First-principles data

When a (010)-oriented BeZnS2 surface in #31 (21.7 Å thick film) is calculated with HSE12s, the ionisation energy is 6.71 eV. When a (100)-oriented PtPd6Ag2 surface in #12 (4.1 Å thick film) is calculated with TM, the WF is 4.65 eV.